low-density amorphous InGaZnO₄ (4.75 g/cm³), O atom (of a hydroxyl; neighbours Ga at 1.83 Å (which has 4 O), Zn at 2.01 Å (4 O); H at 0.975 Å; 0.97 Å from the defect) at interstitial H (charge -1; as a hydroxyl; nearest metals Ga at 2.3 Å, Zn at 2.4 Å, In at 2.6 Å, Zn at 2.9 Å and In at 3.0 Å) by r2SCAN ΔSCF (remark: a learned potential made the glass; metals trap two of the electrons, and in HSE06 such forms are almost never as stable as charge +1; without the cell's charged background, about 0.2 eV higher per unit of positive charge) → core-level O 1s binding-energy shift (relative to its element's mean in the defect-free film) 1.33 eV